DFT-PBEsol gives monoclinic As1 Bi1 Cs2 Li1 Na3 [Pm, monoclinic] a VRH shear modulus G of 6.64 GPa, a Hill-averaged Young's modulus of 17.10 GPa, a Hill-averaged Poisson ratio of 0.289, a longitudinal acoustic velocity (polycrystalline average) of 2.444 km s⁻¹, a transverse acoustic velocity vT in polycrystalline form of 1.332 km s⁻¹ and a Debye temperature from elastic wave velocities of 135.6 K.
MACE-MPA-0 (machine-learned potential) gives HfTa2CN2 [I4mm] a VRH shear modulus G of 140.8 GPa, a Hill-averaged Young's modulus of 368.8 GPa, a C11 of 551.1 GPa, a C12 of 309.3 GPa, a C13 of 187.1 GPa and a C33 of 477.6 GPa.
PET-OMat-S (machine-learned potential) gives AgSbTe [C2/m] a VRH shear modulus G of 12.98 GPa, a Hill-averaged Young's modulus of 33.80 GPa, a Hill-averaged Poisson ratio of 0.302, a longitudinal acoustic velocity (polycrystalline average) of 2.612 km s⁻¹, a transverse acoustic velocity vT in polycrystalline form of 1.392 km s⁻¹ and a Debye temperature from elastic wave velocities of 149.8 K.
PET-OMAD-S (machine-learned potential) gives trigonal C1 Ga1 N1 Si1 [P3m1, trigonal] a VRH shear modulus G of 134.7 GPa, a Hill-averaged Young's modulus of 329.6 GPa, a C11 of 396.0 GPa, a C12 of 119.4 GPa, a C13 of 75.23 GPa and a C33 of 458.2 GPa.
rVV10 gives monoclinic Al2 S1 Se2 [Cm, monoclinic] a VRH shear modulus G of 21.31 GPa, a Hill-averaged Young's modulus of 54.30 GPa, an ω_max(Γ) of the simulation cell of 473.6 cm-1, a mixing energy relative to Al2Se3 and Al2S3 in the P3m1 structure of 6.228 meV atom⁻¹ and a Hill-averaged Poisson ratio of 0.274.
PET-MAD-S 1.6 (machine-learned potential) gives Pt2CuB [Imma] a VRH shear modulus G of 38.47 GPa, a Hill-averaged Young's modulus of 107.2 GPa, an ω_max(Γ) of the simulation cell of 472.2 cm-1, a Hill-averaged Poisson ratio of 0.393, a longitudinal acoustic velocity (polycrystalline average) of 3.782 km s⁻¹ and a transverse acoustic velocity vT in polycrystalline form of 1.587 km s⁻¹.
vdW-DF2 gives cubic As1 Ba2 Lu1 O6 [Fm-3m, cubic] a VRH shear modulus G of 82.12 GPa, a Hill-averaged Young's modulus of 202.6 GPa, a C11 of 226.8 GPa, a C12 of 76.65 GPa and a C44 of 87.19 GPa.
PET-MAD-S 1.6 (machine-learned potential) predicts that orthorhombic Ba1 Ca1 F4 [Cmc2_1, orthorhombic] has a VRH shear modulus G of 18.73 GPa, a Hill-averaged Young's modulus of 49.42 GPa, a Hill-averaged Poisson ratio of 0.319, a longitudinal acoustic velocity (polycrystalline average) of 4.205 km s⁻¹, a transverse acoustic velocity vT in polycrystalline form of 2.167 km s⁻¹ and a Debye temperature from elastic wave velocities of 277.8 K.
SevenNet-l3i5 (machine-learned potential) gives BaCuTe2 [I-4m2] a VRH shear modulus G of 17.79 GPa, a Hill-averaged Young's modulus of 47.24 GPa, a C11 of 75.45 GPa, a C12 of 25.76 GPa, a C13 of 35.81 GPa and a C33 of 66.10 GPa.
SevenNet-l3i5 (machine-learned potential) predicts that hexagonal Hf2 N6 Ti1 Zr3 [P-62m, hexagonal] has a VRH shear modulus G of 134.1 GPa, a Hill-averaged Young's modulus of 345.2 GPa, a C11 of 450.4 GPa, a C12 of 177.7 GPa, a C13 of 164.7 GPa and a C33 of 515.9 GPa.
PET-OMat-S (machine-learned potential) predicts that cubic Hf1 Mg4 O8 Si1 [F-43m, cubic] has a VRH shear modulus G of 65.86 GPa, a Hill-averaged Young's modulus of 172.2 GPa, a C11 of 216.2 GPa, a C12 of 115.6 GPa, a C44 of 78.89 GPa and a Hill-averaged Poisson ratio of 0.307.
DFT-PBEsol gives monoclinic Br1 Fr1 I2 K2 [Cm, monoclinic] a VRH shear modulus G of 5.73 GPa, a Hill-averaged Young's modulus of 14.77 GPa, a Hill-averaged Poisson ratio of 0.288, a longitudinal acoustic velocity (polycrystalline average) of 2.219 km s⁻¹ and a transverse acoustic velocity vT in polycrystalline form of 1.211 km s⁻¹.
DFT-PBEsol gives SrCdS2O8 [R-3] a VRH shear modulus G of 28.32 GPa, a Hill-averaged Young's modulus of 73.58 GPa, a C11 of 107.8 GPa, a C12 of 51.04 GPa and a C13 of 43.23 GPa.
DFT (r2SCAN) predicts that orthorhombic Ba1 Hf2 O6 Pb1 [Imm2, orthorhombic] has a VRH shear modulus G of 89.78 GPa, a Hill-averaged Young's modulus of 227.0 GPa, a Hill-averaged Poisson ratio of 0.264, a longitudinal acoustic velocity (polycrystalline average) of 5.502 km s⁻¹ and a transverse acoustic velocity vT in polycrystalline form of 3.115 km s⁻¹.
DFT-PBEsol gives trigonal I1 Li1 Mg1 Te1 [P3m1, trigonal] a VRH shear modulus G of 9.25 GPa, a Hill-averaged Young's modulus of 24.72 GPa, a C11 of 39.29 GPa, a C12 of 19.00 GPa and a C13 of 14.65 GPa.
MACE-MPA-0 (machine-learned potential) gives Zr4C2TeSe [P-6m2] a VRH shear modulus G of 86.63 GPa, a Hill-averaged Young's modulus of 218.0 GPa, a C11 of 253.2 GPa, a C12 of 83.85 GPa, a C13 of 105.0 GPa and a C33 of 260.5 GPa.
PET-OMat-S (machine-learned potential) gives trigonal Ge2 Mo1 Ti3 [P-3m1, trigonal] a VRH shear modulus G of 53.27 GPa, a Hill-averaged Young's modulus of 143.3 GPa, a C11 of 236.3 GPa, a C12 of 146.8 GPa, a C13 of 64.97 GPa and a C33 of 359.3 GPa.
DFT-PBEsol predicts that InGa4As5 [I-4] has a VRH shear modulus G of 38.96 GPa, a Hill-averaged Young's modulus of 97.69 GPa, a C11 of 110.1 GPa, a C12 of 39.78 GPa and a C13 of 48.22 GPa.
PET-OMAD-S (machine-learned potential) predicts that MoIr5Al4 [P4/mmm] has a VRH shear modulus G of 122.6 GPa, a Hill-averaged Young's modulus of 315.4 GPa, a C11 of 436.4 GPa, a C12 of 127.0 GPa, a C13 of 199.6 GPa and a C33 of 296.9 GPa.
DFT-PBEsol gives cubic caesium auride oxide [Pm-3m, cubic] a VRH shear modulus G of 6.69 GPa, a Hill-averaged Young's modulus of 17.56 GPa, a C11 of 26.26 GPa, a C12 of 10.37 GPa, a C44 of 5.96 GPa and a Hill-averaged Poisson ratio of 0.313.
SevenNet-0 (machine-learned potential) predicts that monoclinic Ag1 Au4 Ti1 [C2/m, monoclinic] has a VRH shear modulus G of 15.28 GPa, a Hill-averaged Young's modulus of 44.10 GPa, a Hill-averaged Poisson ratio of 0.443, a longitudinal acoustic velocity (polycrystalline average) of 3.176 km s⁻¹, a transverse acoustic velocity vT in polycrystalline form of 1.018 km s⁻¹ and a Debye temperature from elastic wave velocities of 132.4 K.
PET-OMAD-S (machine-learned potential) gives tetragonal Ca4 Pb1 Te5 [I4/mmm, tetragonal] a VRH shear modulus G of 23.98 GPa, a Hill-averaged Young's modulus of 60.10 GPa, a C11 of 71.48 GPa, a C12 of 37.99 GPa, a C13 of 12.31 GPa and a C33 of 97.04 GPa.
PET-OMat-S (machine-learned potential) predicts that orthorhombic Hg1 Mg1 Te3 Zn1 [Pmm2, orthorhombic] has a VRH shear modulus G of 14.99 GPa, a Hill-averaged Young's modulus of 39.53 GPa, a Hill-averaged Poisson ratio of 0.318, a longitudinal acoustic velocity (polycrystalline average) of 3.182 km s⁻¹, a transverse acoustic velocity vT in polycrystalline form of 1.643 km s⁻¹ and a Debye temperature from elastic wave velocities of 169.8 K.
PET-OMat-S (machine-learned potential) predicts that BaCuInSn [R3m] has a VRH shear modulus G of 18.98 GPa, a Hill-averaged Young's modulus of 48.72 GPa, a C11 of 63.27 GPa, a C12 of 25.01 GPa, a C13 of 27.85 GPa and a C33 of 51.16 GPa.